Task: estimate the LDA result for monoclinic HfVSe4 (P2/m).
Answer: DOS near EF (about ±0.2 eV) 0.615 states/eV per atom, near-EF spin polarization 28.12 % and maximum site-projected spin moment 0.586 Bohr magnetons

Task: estimate the HSE06 result for hexagonal Li6PN (P-6m2) (1/1 SL).
Answer: theoretical electronic band gap 1.1 eV

Task: estimate the r2SCAN result for orthorhombic MoWO5 (Amm2).
Answer: ΔHf -2.1 eV per atom

Q: What does r2SCAN give for monoclinic ordered Mg0.5Zn0.5Se (Cm)?
A: The mean bond length at the Zn site for 4-fold coordination is 2.468 Å.

Q: What does HSE06 give for tetragonal MoGeP (P4/nmm)?
A: The atomic volume is 15 Å³/atom.

Task: estimate the optB88-vdW result for Li2LaAlO4 (I-42m) (+0.8% biaxial strain in the (110) plane).
Answer: atomic volume 12 Å³/atom

Q: What does PBEsol give for NaCl-type MgSe (under +5.4% shear between [110] and [001])?
A: The E(ε) − E(0) is 7.946 meV/atom and the shearing stress is 2.334 GPa.

Task: estimate the PBEsol result for monoclinic ordered Sr0.25Ca0.75Se2 (P2) (remark: doubtful).
Answer: CBM effective mass 0.11 m_e